Computed values

FeCsGeO₄ (No. 216) by r²SCAN+U+rVV10 => volume 20 Å³ per atom